Calculated properties

- gas-phase dissociative ionization e⁻ + TaCl3(OEt) → TaCl3⁺ + OEt + 2 e⁻: CCSD(T)//ωB97X-D3(BJ) (remark: not checked against measurements; a structure keeps a stray imaginary mode) thermochemical threshold energy at 0 K 12.15 eV
- the gas-phase dissociative electron attachment e⁻ + Sn(dmae)2 → Sn(dmae)⁻ (rearranged) + dmae, dmae: 2-dimethylaminoethoxo: B2GP-PLYP-D3(BJ)//ωB97X-D3(BJ) (remark: not checked against measurements) thermochemical threshold energy at 0 K 3.98 eV
- the gas-phase dissociative electron attachment e⁻ + RhCp(CO)(NCMe) → Rh(CO)(NCMe)⁻ (rearranged) + Cp, NCMe: acetonitrile: r2SCAN-D4//ωB97X-D3(BJ) (remark: not checked against measurements) thermochemical threshold energy at 0 K 1.10 eV
- the gas-phase dissociative ionization e⁻ + As(SMe)3 → As(SMe)2⁺ + SMe + 2 e⁻: r2SCAN-D4//ωB97X-D3(BJ) (remark: not checked against measurements) thermochemical threshold energy at 0 K 9.09 eV
- gas-phase ion-pair formation e⁻ + PhNMe2 → C7H8N⁺ (SMILES C[N]c1ccccc1) + CH3⁻ + e⁻, parent molecule: N,N-dimethylaniline: CCSD(T)//ωB97X-D3(BJ) (remark: not checked against measurements) thermochemical threshold energy at 0 K 10.55 eV
- gas-phase electron-attachment dissociation of GeF[N(SiMe3)2] into GeF + [N(SiMe3)2]⁻, hmds: bis(trimethylsilyl)amido: r2SCAN-D4//ωB97X-D3(BJ) (remark: not checked against measurements) thermochemical threshold energy at 0 K 1.44 eV
- gas-phase dissociative ionization e⁻ + GeMe3(NCO) → GeMe3 + NCO⁺ + 2 e⁻: CCSD(T)//ωB97X-D3(BJ) (remark: not checked against measurements) thermochemical threshold energy at 0 K 16.30 eV
- gas-phase ion-pair formation e⁻ + Sn(iPr)(NMe2)3 → Sn(iPr)(NMe2)2⁻ + NMe2⁺ (rearranged) + e⁻: ωB97M-V//ωB97X-D3(BJ) (remark: not checked against measurements) thermochemical threshold energy at 0 K 6.26 eV